Calculated properties

[PBE0-D3(BJ)//ωB97X-D3(BJ)] the gas-phase protolysis SiH2FI + HF → SiH2F2 + HI (remark: the same calculation in ωB97M-V missed its lab check on activation energies): activation enthalpy at 298 K (from separated reactants, singlet path) = 77.6 kJ/mol
[ωB97M-V//ωB97X-D3(BJ)] the gas-phase protolysis Rh(CH3O)2Cl + CH3OH → Rh(CH3O)3 + HCl (remark: this method missed its lab check on activation energies; the saddle lies below the separated products): activation enthalpy at 298 K (from separated reactants, singlet path) = 42.4 kJ/mol
[ωB97M-V//ωB97X-D3(BJ)] reaction of Pt(CH3)2(CO)2 with N2H4 to form Pt(NH2NH)(CH3)(CO)2 and CH4 in the gas phase (remark: this method missed its lab check on activation energies): activation enthalpy at 298 K (from separated reactants, singlet path) = 176.7 kJ/mol
[r2SCAN-D4//ωB97X-D3(BJ)] metathesis reaction Pt(CH2CHCH2)2 + Ga(CH3)3 → Pt(CH2CHCH2)(CH3) + Ga(CH2CHCH2)(CH3)2 in the gas phase (remark: not checked against measurements; the saddle lies below the separated products; a lower saddle may exist): activation enthalpy at 298 K (from separated reactants, singlet path) = 32.7 kJ/mol
[PBE0-D3(BJ)//ωB97X-D3(BJ)] gas-phase oxidative addition of NH3 at Rh(hfac)(CO)2 to form RhH(hfac)(NH2)(CO)2, hfac: hexafluoroacetylacetonate (remark: the same calculation in ωB97M-V missed its lab check on activation energies): activation enthalpy at 298 K (from separated reactants, singlet path) = 162.6 kJ/mol
[r2SCAN-D4//ωB97X-D3(BJ)] the gas-phase reaction Hf(CH3O)(MeCp)2(CH3) + cyclo[NHSiH2NHSiH2] → Hf(NHSiH2NHSiH2(cyclo[C(CH3)CHCHCHCH]))(CH3O)(MeCp)(CH3), second reactant: a molecular model of a silazane ring of two Si; surface modeled: silicon nitride (remark: not checked against measurements; another of the model's groups binds in the highest saddle, which may lie too low; a structure keeps a stray imaginary mode; part of the path wasn't followed, so the barrier may be higher): activation enthalpy at 298 K (from separated reactants, singlet path) = 75.3 kJ/mol
[PW6B95-D3(BJ)//ωB97X-D3(BJ)] the gas-phase oxidative addition Rh(C2H4)2(acac) + SiH2Cl2 → RhH(SiHCl2)(C2H4)2(acac), acac: acetylacetonate (remark: the same calculation in ωB97M-V missed its lab check on activation energies): activation enthalpy at 298 K (from separated reactants, singlet path) = 8.7 kJ/mol
[PW6B95-D3(BJ)//ωB97X-D3(BJ)] gas-phase addition pathway from Nb((CH3)3CN)(N(CH3)2)3 + N2H4 to Nb((CH3)3CNH)(N(CH3)2)3(NH2NH) (remark: not checked against measurements): activation enthalpy at 298 K (from separated reactants, singlet path) = 75.6 kJ/mol
[PBE0-D3(BJ)//ωB97X-D3(BJ)] ReCl5 + HN(CH3)2 → Re(N(CH3)2)Cl4 + HCl (protonolysis, gas phase) (remark: the same calculation in ωB97M-V missed its lab check on activation energies; strong spin-orbit coupling is left out): activation enthalpy at 298 K (from separated reactants, triplet path) = 4.4 kJ/mol
[PW6B95-D3(BJ)//ωB97X-D3(BJ)] reaction of IrH(PF3)4 with HCl to form IrCl(PF3)4 and H2 in the gas phase (remark: the same calculation in ωB97M-V missed its lab check on activation energies; a lower saddle may exist): activation enthalpy at 298 K (from separated reactants, singlet path) = 173.1 kJ/mol
[PW6B95-D3(BJ)//ωB97X-D3(BJ)] gas-phase protolysis Ni(CH2CHCH2)Cp + (CH3)3CNH2 → Ni((CH3)3CNH)Cp + CH3CHCH2 (remark: the same calculation in ωB97M-V missed its lab check on activation energies): activation enthalpy at 298 K (from separated reactants, triplet path) = 88.5 kJ/mol
[PW6B95-D3(BJ)//ωB97X-D3(BJ)] abstraction reaction Cl + Pt(acac)2 → HCl + Pt(CH3C(O)CHC(CH2)O)(acac) (gas phase), acac: acetylacetonate (remark: the same calculation in ωB97M-V missed its lab check on activation energies): activation enthalpy at 298 K (from separated reactants, doublet path) = -26.3 kJ/mol
[PW6B95-D3(BJ)//ωB97X-D3(BJ)] IrF6 + (CH3)2NNH2 → Ir(CH3N(CH3)NH)F5 + HF (protonolysis, gas phase) (remark: the same calculation in ωB97M-V missed its lab check on activation energies; strong spin-orbit coupling is left out): activation enthalpy at 298 K (from separated reactants, quartet path) = -85.0 kJ/mol
[PBE0-D3(BJ)//ωB97X-D3(BJ)] the gas-phase protolysis MoF6 + CH3C(O)OH → Mo(CH3C(O)O)F5 + HF (remark: the same calculation in ωB97M-V missed its lab check on activation energies): activation enthalpy at 298 K (from separated reactants, singlet path) = 30.3 kJ/mol
[ωB97M-V//ωB97X-D3(BJ) (ωB97X-V for some structures)] gas-phase reaction MoO2Br2 + Si(OH)3(Si(OH)3) → MoO2(Si(OH)3)Br + SiBr(OH)3, second reactant: a molecular model of an oxygen vacancy, which is an Si-Si bond; surface modeled: silica (remark: not checked against measurements; another of the model's groups binds in the highest saddle, which may lie too low; a far lower saddle may exist): activation enthalpy at 298 K (from separated reactants, singlet path) = 78.8 kJ/mol
[r2SCAN-D4//ωB97X-D3(BJ)] gas-phase oxygen transfer Rh(MeCp) + N2O → RhO(MeCp) + N2 (remark: the same calculation in ωB97M-V missed its lab check on activation energies; a far lower saddle may exist): activation enthalpy at 298 K (from separated reactants, triplet path) = -79.3 kJ/mol
[r2SCAN-D4//ωB97X-D3(BJ)] reaction of RuOClF3 with HCl to form RuOCl2F2 and HF in the gas phase (remark: the same calculation in ωB97M-V missed its lab check on activation energies): activation enthalpy at 298 K (from separated reactants, singlet path) = 13.9 kJ/mol
[PBE0-D3(BJ)//ωB97X-D3(BJ)] reaction of WH3Cl3 with H2 to form WH4Cl2 and HCl in the gas phase (remark: the same calculation in ωB97M-V missed its lab check on activation energies; a lower saddle may exist): activation enthalpy at 298 K (from separated reactants, singlet path) = 116.6 kJ/mol
[r2SCAN-D4//ωB97X-D3(BJ)] the gas-phase protolysis Co(CH2CHCH2)(CO)3 + HI → CoI(CO)3 + CH3CHCH2 (remark: the same calculation in ωB97M-V missed its lab check on activation energies): activation enthalpy at 298 K (from separated reactants, singlet path) = 68.1 kJ/mol
[r2SCAN-D4//ωB97X-D3(BJ)] reaction of SiHI2CH3 with HI to form SiHI3 and CH4 in the gas phase (remark: the same calculation in ωB97M-V missed its lab check on activation energies): activation enthalpy at 298 K (from separated reactants, singlet path) = 170.7 kJ/mol
[ωB97M-V//ωB97X-D3(BJ)] reaction of WBr5 with H2O2 to form W(OOH)Br4 and HBr in the gas phase (remark: this method missed its lab check on activation energies; strong spin-orbit coupling is left out): activation enthalpy at 298 K (from separated reactants, doublet path) = 15.8 kJ/mol
[ωB97M-V//ωB97X-D3(BJ)] metathesis reaction SnHCl3 + BH3 → SnH2Cl2 + BH2Cl in the gas phase (remark: not checked against measurements): activation enthalpy at 298 K (from separated reactants, singlet path) = 1.7 kJ/mol
[r2SCAN-D4//ωB97X-D3(BJ)] vapor-phase protonolysis of Nb(N(CH3)2)5 with H2O2, yielding Nb(N(CH3)2)4(OOH) + HN(CH3)2 (remark: the same calculation in ωB97M-V missed its lab check on activation energies; part of the path wasn't followed, so the barrier may be higher): activation enthalpy at 298 K (from separated reactants, singlet path) = -44.5 kJ/mol
[PW6B95-D3(BJ)//ωB97X-D3(BJ)] gas-phase addition MoO2(acac)2 + N2H4 → MoO(NH2NH)(acac)2(OH), acac: acetylacetonate (remark: not checked against measurements; part of the path wasn't followed, so the barrier may be higher): activation enthalpy at 298 K (from separated reactants, singlet path) = 106.4 kJ/mol
[PW6B95-D3(BJ)//ωB97X-D3(BJ)] the gas-phase protolysis GeH3OH + H2O → GeH2(OH)2 + H2 (remark: the same calculation in ωB97M-V missed its lab check on activation energies): activation enthalpy at 298 K (from separated reactants, singlet path) = 156.8 kJ/mol
[ωB97M-V//ωB97X-D3(BJ)] gas-phase protolysis Ru(MeCp)2 + HCl → Ru(MeCp)Cl + MeCpH, MeCpH: 1-methylcyclopentadiene (remark: this method missed its lab check on activation energies; the saddle lies below the separated products): activation enthalpy at 298 K (from separated reactants, singlet path) = 139.0 kJ/mol
[r2SCAN+rVV10//PBE0-D3(BJ)] gas-phase reaction CH2CCHNH2 → CHCCHNH + H2 (remark: the same calculation in ωB97M-V missed its lab check on main-group barriers): activation enthalpy at 298 K (one step) = 276.2 kJ/mol
[CCSD(T)//ωB97X-D3(BJ)] the gas-phase protolysis Si(CH3)4 + HI → SiI(CH3)3 + CH4 (remark: the same calculation in ωB97M-V missed its lab check on activation energies; its basis overbinds saddles with such heavy atoms, so the barrier is probably too low): activation enthalpy at 298 K (from separated reactants, singlet path) = 143.3 kJ/mol
[r2SCAN-D4//ωB97X-D3(BJ)] the gas-phase protolysis SiF(OCH3)3 + CH3OH → Si(OCH3)4 + HF (remark: the same calculation in ωB97M-V missed its lab check on activation energies): activation enthalpy at 298 K (from separated reactants, singlet path) = 80.4 kJ/mol
[ωB97M-V//ωB97X-D3(BJ)] Cu(Me-amd) + O → Cu(CH3NC(CH3)NCH2) + OH in the gas phase, Me-amd: N,N'-dimethylacetamidinate (remark: this method missed its lab check on activation energies; the saddle lies below the separated products): activation enthalpy at 298 K (from separated reactants, triplet path) = -157.0 kJ/mol
[PBE0-D3(BJ)//ωB97X-D3(BJ)] vapor-phase oxidative addition (OA) step RhCl(PF3) + H2S → RhH(SH)Cl(PF3) (remark: the same calculation in ωB97M-V missed its lab check on activation energies): activation enthalpy at 298 K (from separated reactants, triplet path) = 1.6 kJ/mol
[PW6B95-D3(BJ)//ωB97X-D3(BJ)] the gas-phase protolysis SiH3Br + H2 → SiH4 + HBr (remark: the same calculation in ωB97M-V missed its lab check on activation energies): activation enthalpy at 298 K (from separated reactants, singlet path) = 216.0 kJ/mol